Computed values

Q: What does r2SCAN on an unrelaxed geometry taken from a crystal give for gaseous Ni2(C8H20O4Sb)4 (from the P-1 crystal, 1 f.u. per primitive cell)?
A: The energy of the S = 2 state relative to the broken-symmetry S = 0 state is 1.0 kJ/mol, the energy of the S = 1 state relative to the broken-symmetry S = 0 state is 83 kJ/mol, the energy of the S = 0 state relative to the broken-symmetry S = 0 state is 340 kJ/mol and the energy of the S = 3 state relative to the broken-symmetry S = 0 state is 380 kJ/mol.